r2SCAN+rVV10//rev-vdW-DF2 predicts that the elementary step cyclo[C(CH2CH3)CH2CH2CH2CH]* → cyclo[C(CH2CH3)CH2CH2CHCH]* + H* on the Ru(0001) surface (remark: not checked against measurements) has an energy of reaction with all species adsorbed separately of -0.53 eV.